First-principles data

crystal; space group; case; method; remark; result
gaseous Zr(N(CH3)2)3Cl; -; -; ωB97X-D3(BJ); -; dipole moment 3.39 D
second transition structure for HO2⁻ oxidation of the Si-Ge bond in water, SiH2(GeH3)-GeH3 cluster representing SiGe; -; "no further explicit waters, etchant at 1 mol/L, multistep oxidation; at this point: Ge-O forms, Si-Ge breaks and O-O breaks"; B3LYP-D4/C-PCM; -; "Si-Ge distance (bond to the leaving group) 2.584 Å; magnitude of the imaginary frequency 423 cm-1"
indium gallium oxide (amorphous, 2 In per 1 Ga); -; "In atom (neighbours O at 2.12, 2.12, 2.17, 2.18 and 2.44 Å; H at 1.93 Å; nearest metal Ga at 3.06 Å; 1.93 Å from the defect) at interstitial H (charge -1; as H on metal; nearest metals In at 1.9 Å, In at 1.9 Å, Ga at 2.3 Å, In at 3.2 Å and Ga at 3.3 Å)"; LAK on r2SCAN geometries; "such values missed their lab check, which had only other elements; a learned potential made the glass; usually not the lowest form at this charge"; "quadrupole coupling C_Q of ¹¹⁵In 204 MHz; field-gradient asymmetry η 0.73"
monoclinic zirconium dioxide; -; N_O-Mg_Zr pair, O site (3 × Zr, 2.05–2.16 Å), q = +3; r2SCAN meta-GGA; -; "Bader charge of O (one atom 1.3 Å from the defect's centre) -0.76 e; Bader charge of O (one atom 1.4 Å from the defect's centre) -0.74 e; Bader charge of O (one atom 2.4 Å from the defect's centre) -1.43 e; Bader charge of O (one atom 2.7 Å from the defect's centre) -1.38 e; Bader charge of Zr (one atom 2.9 Å from the defect's centre) 2.59 e; Bader charge of O (mean over 2 atoms 2.9 Å from the defect's centre) -1.38 e"
interstitial F at the coincidence interface of Si-terminated CoSi2(111) with N-terminated wurtzite AlN(000-1); -; one solute per 1.10 nm² of interface, lattice-matched at 9:13 surface cells with a 13.9° twist, mismatch strain of 0.7% and 0.7% taken up by AlN; r2SCAN meta-GGA; "not checked against measurements; an idealized interface, with no sites tried inside the AlN; a lower, rearranged form isn't counted; a lower, rearranged form on a fracture surface isn't counted; the conductor would break within itself first"; free-surface segregation energy from its most stable form, which pushes one Co off its site into an interstice, in bulk CoSi2 (negative if bound) (solute on the CoSi2 fracture surface) -3.21 eV
*H2O2 → *OOH + *H on Rh(111) predosed with chlorine to 6.0 atoms nm⁻²; -; A = 1.01 nm²; rev-vdW-DF2; "this method missed its lab check on clean surfaces' barriers; the clean surface's value is doubtful"; energy of the transition state less that on the clean surface, both relative to the gas 0.26 eV
Al1 Sc1; #221; Li_Sc, chemical potentials bounded by the elemental phases or spontaneous vacancy formation, competing compounds not considered; RPBE on r2SCAN geometries; not checked against measurements; "solution energy (Sc-rich, Li from bulk Li) 0.44 eV; solution energy (Al-rich, Li from bulk Li) -0.43 eV"
Ga2O3 with an amorphous structure; -; Ga atom (bonded to 4 O at 1.83 to 1.90 Å), defect-free, melt-quenched sample 8; HSE06 on r2SCAN geometries; "such values missed their lab check; a learned potential made the glass"; quadrupole coupling C_Q of ⁷¹Ga 12.9 MHz
amorphous Ga-Zn oxide (Ga:Zn = 5:1); -; "H atom (of a hydroxyl; nearest O at 1.054 and 1.44 Å; its O has Ga at 1.83 Å (which has 4 O), Ga at 1.92 Å (3 O)) at interstitial H (charge -1; as a hydroxyl; nearest metals Ga at 2.3 Å, Ga at 2.4 Å, Ga at 2.6 Å, Ga at 2.7 Å and Zn at 3.1 Å)"; HSE06 on r2SCAN geometries; "such values missed their lab check, which had only other elements; a learned potential made the glass; metals trap two of the electrons"; "quadrupole coupling C_Q of ²H 0.099 MHz; field-gradient asymmetry η 0.22"
amorphous In-Ga-Zn oxide (In:Ga:Zn = 1:2:1); -; "Ga atom (bonded to 4 O; 3.07 Å from the defect) at interstitial H (charge -1; as H on metal; nearest metals Zn at 1.6 Å, Ga at 1.9 Å, Ga at 3.0 Å, Ga at 3.1 Å and Ga at 3.2 Å)"; LAK on r2SCAN geometries; "such values missed their lab check; a learned potential made the glass; usually not the lowest form at this charge"; quadrupole coupling C_Q of ⁷¹Ga 22.8 MHz
outward diffusion of H at the Si-terminated Mo3Si(110) surface; -; the most weakly bound atom of an adsorbed layer of 10.3 H atoms/nm² (7 per cell), with the others left on the surface, from its most stable site up to 2.15 Å deep to that on the surface, no tunneling; r2SCAN+rVV10 + harmonic transition-state theory on rescaled rev-vdW-DF2 geometries and vibrations; "not checked against measurements; a lower route may have been missed"; "log10 of the rate constant in s⁻¹ (200 °C) 9.2; log10 of the rate constant in s⁻¹ (300 °C) 9.9; log10 of the rate constant in s⁻¹ (400 °C) 10.4"
one additional Ga atom in an amorphous SiO2 network carrying one OH group per six Si atoms; -; q = +3, ensemble mean over amorphous models, lowest-energy site in each; r2SCAN meta-GGA; the glass is a bond-switching model; "Bader charge of Ga 2.06 e; net spin moment 0.0 μB"
fluorinated w-ZnO(10-10), 11.9 F nm⁻²; -; C atom (bonded to 2 C and N) of intact adsorbed aniline, at a coverage of 0.75/nm²; r2SCAN ΔSCF on r2SCAN+rVV10 geometries; "not checked against measurements; the surface is metastable, as it has a lower form; a bond of the surface opens"; "core-level C 1s binding-energy shift (relative to C bonded to N and 2 C in gaseous aniline) 0.87 eV; initial-state part of the C 1s shift (relative to C bonded to N and 2 C in gaseous aniline) 1.85 eV; final-state (screening) part of the C 1s shift (relative to C bonded to N and 2 C in gaseous aniline) -0.98 eV"
wurtzite-structure ZnS with 41.7% of its cation sites occupied by Cd; -; no applied stress, one quasirandom Zn28Cd20S48 supercell, lowest-energy route found for polarity inversion of 48 f.u., path unconstrained; HSE06 on r2SCAN+rVV10 geometries; not checked against measurements; switching barrier 63.6 meV per formula unit
Ru(0001), with a quarter layer of O in hcp hollows (2×2); -; "band of the rock of CH3 bonded to N (the highest in wavenumber of 3 such; one mode per cell) at the reacting site after the step SiMe3(NMe2) → SiMe3* + NMe2*, 1.0 nm² cell"; DFT (PBEsol); "not checked against measurements; the product may have lower forms"; infrared intensity (per cell, field normal to the surface) 0.7 km/mol
aqueous cleavage of the Si-O bond of Si(OH)3-OGe(OH)3 (a cluster model of SiGe's oxide) by HF with HCl; -; 3 additional explicit water molecules, 1 M preassociated etchant, associative pathway; LC-ωPBE-D3(BJ)/SMD//B3LYP-D4; "this method missed its lab check; the change with temperature is unreliable"; log10 of the Eyring rate per bond in s⁻¹ (80 °C, 1 mol/L of preassociated etchant) 2.2
amorphous SiO2 with 2.1 OSiMe3 and 2.1 OH per nm²; -; one impact of a neutral 25 eV Ar atom, incident along the normal, on a line that passes 1.65 Å from H 1.5 Å above the top and 0.92 Å from O 1.2 Å below the top, slab at 0 K, at the moment of the greatest force on the projectile; r2SCAN molecular dynamics; "the total energy wasn't well conserved; one trajectory, not a mean; a learned potential made the glass"; kinetic energy of the projectile 14.88 eV
Mo2C; Pbcn; Os migration by the interstitial mechanism, axes a < c < b; r2SCAN meta-GGA; -; "Bader charge of Os (at the transition state) -0.39 e; magnetic moment of Os (at the transition state) 0 μB; relaxation volume (at the transition state) 16.6 Å³; shortest Os-C distance (at the transition state) 2.19 Å; shortest Os-Mo distance (at the transition state) 2.32 Å"
a-Al2O3/(-201) β-Ga2O3 heterostructure; -; "O atom (bonded to 1 H at 0.96 Å and 3 Ga at 1.95 to 2.22 Å; bonded to the added H; 3.2 Å into the β-Ga2O3 from the interface) at interstitial H (charge +1; 4.0 Å into the β-Ga2O3 from the interface) in a stack"; PBEsol ΔSCF on HSE06 geometries; "atoms' shifts narrowly missed their lab check; one small model of the interface; the glass has partly ordered"; "core-level O 1s binding-energy shift (relative to the mean line inside the β-Ga2O3 without the defect) 2.09 eV; initial-state part of the O 1s shift (relative to the mean line inside the β-Ga2O3 without the defect) 1.55 eV; final-state (screening) part of the O 1s shift (relative to the mean line inside the β-Ga2O3 without the defect) 0.54 eV"
indium zinc oxide (amorphous, 1 In per 2 Zn); -; "O atom (bonded to 1 In and 3 Zn; 2.57 Å from the defect) at an O vacancy with one H 2.5 Å away (charge -1; as H on metal; the missing O was bonded to 1 In and 3 Zn; the metals nearest to the vacant site are In at 1.6 Å, Zn at 1.8 Å, Zn at 1.8 Å, Zn at 2.1 Å and In at 3.4 Å)"; r2SCAN meta-GGA; "such values missed their lab check; a learned potential made the glass; it may ionize in a larger cell; metals trap two of the electrons, and in HSE06 such forms are almost never as stable as charge +1"; "quadrupole coupling C_Q of ¹⁷O 2.10 MHz; field-gradient asymmetry η 0.51"
reaction Ru(CH3C(O)CC(CH3)O)(acac)* → Ru(acac)* + CH3C(O)CC(CH3)O* on Al-terminated RuAl(100); -; acac: acetylacetonate; r2SCAN+rVV10//rev-vdW-DF2; the same calculation in rev-vdW-DF2 missed its lab check; activation barrier from the adsorbed reactant 1.37 eV
third TS for oxidizing the In-P bond of the In(OH)2(H2O)-PH2 model of InP with Br2 in aqueous solution; -; "3 further explicit waters, etchant at 1 mol/L, multistep oxidation; at this point: In-P breaks"; B3LYP-D4/C-PCM; -; "In-P distance (bond to the leaving group) 3.479 Å; magnitude of the imaginary frequency 52 cm-1"
hafnium silicate; #141; Si_Hf-N_O pair, charge state 0, total spin 1/2, point group approx. Cs; PBEsol on HSE06 geometries; -; "net spin on all the Hf atoms -0.01 electrons; net spin on all the N atoms 0.81 electrons; net spin on all the O atoms 0.19 electrons; net spin on all the Si atoms 0.01 electrons"
MgZn3Se4; P-43m; interstitial As, an ordered alloy; r2SCAN with HSE06 band edges; "a lower state may be missing; the guest may have taken a host atom's site; a further charge may be stable"; highest stable charge 3 e
Si_Se in free-standing monolayer 1T-SnSe2; -; -; HSE06 hybrid DFT; -; "most stable charge with Fermi level in mid gap 1 e; highest stable charge 2 e; lowest stable charge 0.00 e"
wurtzite-type Al0.67Sc0.33N(0001) capacitor with Ti-terminated TiN(111) electrodes at zero bias; -; 8 cation planes thick, ordered alloy with zigzag chains of the rarer cation, rock-salt TiN strained to fit the film, abrupt single-domain model, with Hf in place of all the outermost cations at its top interface, polarized toward the top interface; PBEsol on r2SCAN+rVV10 geometries; "not checked against measurements; the electrode is strained by up to 5.6%"; out-of-plane electric field in the film (negative if it opposes the polarization) 1.9 MV/cm
zinc-blende GaP; F-43m; Se on P's site, charge +1, atom: P with 4 Ga at 2.34 to 2.37 Å, 3.9 Å from the defect; HSE06 ΔSCF on r2SCAN geometries; "such values missed their lab check, which had only other elements; one k-point can split like atoms by about 0.3 eV"; core-level P 2p binding-energy shift (relative to the perfect crystal) 0.34 eV
baddeleyite-type hafnia; -; Si_Hf-Al_Hf pair, charge 0, spin 1/2, about C1 symmetry, nucleus: O with 1 Si at 1.66 Å and 2 Hf at 2.19 to 2.71 Å, 2.13 Å from the atom with the most spin; PBEsol on HSE06 geometries; a lower, rearranged state exists; "isotropic ¹⁷O hyperfine coupling a -48.8 MHz; axial ¹⁷O hyperfine coupling b (A∥ = a + 2b) -56.9 MHz; quadrupole coupling eQVzz/h of ¹⁷O 5.35 MHz; net spin on the atom (in its Voronoi cell) 0.355 electrons"
diamond-cubic germanium; -; F_i-V_Ge pair, at the measured lattice, charge -1, spin 1, about Cs symmetry, nucleus: Ge with 3 Ge at 2.47 to 2.53 Å, 3.36 Å from the atom with the most spin; DD-PBE0 on HSE06 geometries; "the ground state is unsure; probably depends on the cell's size"; net spin on the atom (in its Voronoi cell) 0.155 electrons
indium zinc oxide (amorphous, 2 In per 1 Zn); -; "In atom (bonded to 5 O; 2.95 Å from the defect) at interstitial H (charge -1; as H on metal; nearest metals In at 2.0 Å, In at 2.1 Å, In at 2.8 Å, In at 3.0 Å and Zn at 3.0 Å)"; r2SCAN meta-GGA; "not checked against measurements; a learned potential made the glass; usually not the lowest form at this charge; includes a lasting rearrangement of the glass; without the cell's charged background, about 0.2 eV higher per unit of positive charge; with the core hole its sign may differ"; "initial-state In 1s binding-energy shift (relative to its element's mean in the defect-free film) 0.31 eV; initial-state In 1s binding-energy shift (relative to the same atom without the defect) -0.11 eV"
SiH2I adsorbed on a silicon-terminated C54 TiSi2(111) surface already carrying 1.7 C6H6 per square nanometer; -; A = 1.82 nm²; rev-vdW-DF2; this method missed its lab check on clean surfaces; formation energy (against SiH4(g), HI(g) and H2(g)) -1.64 eV
As dangling bond (backed by one As, one Ga and one In) with added S near the interface of Al2O3 on As-terminated In0.5Ga0.5As(001); -; distance from interface 1 0.9 Å, within In0.5Ga0.5As, upper (001) face ending in As and adjoining Al2O3; HSE06 hybrid DFT; "one site in one model; the carrier is trapped on other atoms nearby; the site was built around H, so may be tight; a lower structure may be missing; the passivant also bonds to other atoms; not checked against measurements"; binding energy (positive if bound) relative to a free S atom (Fermi level at the VBM of In0.5Ga0.5As) 3.66 eV